Calculated properties

harmonic transition-state theory on r²SCAN+rVV10//rev-vdW-DF2 predicts that the dissociation of adsorbed (CH$_3$)$_3$CNH$_2$ into adsorbed CH$_3$C(CH$_2$)(CH$_3$)NH$_2$ and H on Cl-precovered Rh(111) (6.0 Cl atoms per nm²) (1.01 nm² cell) (remark: the same calculation in rev-vdW-DF2 missed its lab check on clean surfaces' barriers; the barrier may be too high, as the path starts above the reactants' lowest state; the slab's lower magnetic state isn't used; may be too fast, as any rise to the separated fragments isn't counted) has a base-10 logarithm of the forward reaction rate constant in s⁻¹ at 200 °C of 5.5, a base-10 logarithm of the forward reaction rate constant in s⁻¹ at 300 °C of 6.8 and a base-10 logarithm of the forward reaction rate constant in s⁻¹ at 400 °C of 7.6.